Calculated properties

* Ti3NiZn2 [P4/mmm]: r2SCAN meta-GGA volume-specific absorption cross-section σ_abs/V of a small sphere in H₂O (400–700 nm) 15 μm²/μm³, volume-specific absorption cross-section σ_abs/V of a small sphere in H₂O (700–1350 nm) 4.9 μm²/μm³